Computed values

crystal & symmetry & system & functional & remark & ΔE$_f$ [eV] \\
\hline
ScGaAl6N8 & Pm & neutral Ga-on-Al antisite (site 2 of 6), 32-atom cell, from the pure elements & GGA-PBEsol & - & 1.75 \\
rhombohedral Ca$_2$BiTaO$_6$ & #148 & neutral $\mathrm{Vac_{O}}$, 30 atoms per supercell, pure elements as reference & GAM & doubtful: it includes the strain energy of another functional's geometry & 3.78 \\
monoclinic Sc$_4$AsSb$_2$Bi & #10 & neutral $\mathrm{Bi_{As}}$, 32 atoms per supercell, pure elements as reference & TM & doubtful: it includes the strain energy of another functional's geometry & 1.13 \\
tetragonal K$_3$In$_2$Br$_5$ & #139 & neutral $\mathrm{In_{K}}$ (site 1 of 2), 30 atoms per supercell, pure elements as reference & r²SCAN+rVV10 & doubtful: it includes the strain energy of another functional's geometry & 2.66 \\
HfPtGe & P31m & neutral Ge vacancy (next to 3 Hf and 6 Pt), 27-atom cell, from the pure elements & r²SCAN & - & 0.59 \\
monoclinic Cd$_3$Zn$_4$O$_7$ & #8 & neutral $\mathrm{Cd_{Zn}}$ (site 1 of 4), 28 atoms per supercell, pure elements as reference & LDA & doubtful: it includes the strain energy of another functional's geometry & 1.01 \\
hexagonal LuCo$_3$B$_2$ & #191 & neutral $\mathrm{Vac_{Co}}$, 36 atoms per supercell, pure elements as reference & r²SCAN & - & 2.28 \\
Ti11Sb5 & C2 & neutral N interstitial, 32-atom cell, Sb-rich & r²SCAN+SOC & doubtful: it includes the strain energy of another functional's geometry & -2.19 \\